First-principles data

* cubic gallium antimonide, +2.25% shear deformation between [110] and [001]: r²SCAN0 theoretical lowest direct band-gap energy E_dir 1.716 eV, strain-induced change in total energy 2.092 meV atom⁻¹, stress in shear 1.076 GPa; vs expt.: unstrained GaSb (sphalerite, F-43m): band gap 0.7 eV